Calculated properties

Crystal & Symmetry & Method & Remark & Top optical phonon [cm⁻¹] \\
\hline
Al$_{2}$VO$_{4}$(PO$_{4}$) & P1 & PBEsol & without LO-TO splitting & 1162 \\